DFT results

## uncovered Cu(111) compared with a NH$_2$/NH$_3$ (3:1)-terminated AlN(0001) surface, one group per top Al atom, initial uptake of tetraisopropoxohafnium with no inhibitor, precursor pressure of 10 Pa
transition-state theory on r2SCAN+rVV10 (no better than guessing on published processes) results
remark: this method missed its lab check on sticking probabilities; first steps on ideal surfaces, not a film's selectivity; this approach missed its lab check on selectivity; uptake on AlN may be too low; uptake on Cu(111) may be too high
log10 of the Cu(111)/AlN uptake rate ratio at 150 °C: 4.6
log10 of the Cu(111)/AlN uptake rate ratio at 250 °C: 5.5
log10 of the Cu(111)/AlN uptake rate ratio at 350 °C: 6.1